DFT results

gold impurity at the CSL Σ3 (112)[1-10] symmetric tilt boundary in face-centred cubic copper, Cu substitutional site, 1.1 Å off the boundary plane, 1 solute/0.63 nm² by r2SCAN (remark: this method missed its lab check) => segregation energy ΔE<sub>seg</sub> from a bulk Cu substitutional site (negative if bound) -0.04 eV